| Compound | Space group | System | Functional | ⁶⁹Ga quadrupolar coupling constant C_Q [MHz] | net unpaired spin inside the atomic Voronoi polyhedron [electrons] |
|---|---|---|---|---|---|
| wurtzite GaN | P63mc | Mn on Ga's site next to a vacancy of N, charge +1, spin 2, about Cs symmetry, nucleus: Ga with 4 N at 1.94 to 1.98 Å, 3.19 Å from the atom with the most spin, mean of 2 alike | r2SCAN on HSE06 geometries | 9.10 | 0.011 |
| β-gallia | C2/m | Ti-on-Ga substitution neighboring a F-on-O substitution (TiGa–FO), charge +1, spin 1/2, on the O site with 3 Ga at a mean 1.91 Å and the Ga site with 6 O at a mean 2.00 Å, about C1 symmetry, nucleus: Ga with 4 O at 1.83 to 1.88 Å, 3.45 Å from the atom with the most spin | PBEsol on HSE06 geometries | 18.7 | 0.002 |